Simulation summary

| compound | case | functional | strain-induced change in total energy [meV per atom] | uniaxial stress (tension positive) [GPa] |
|---|---|---|---|---|
| orthorhombic zinc silicon nitride | -3% axial strain along [001] at fixed cross-section | PET-MAD-S 1.6 (machine-learned potential) | 12.75 | -13.38 |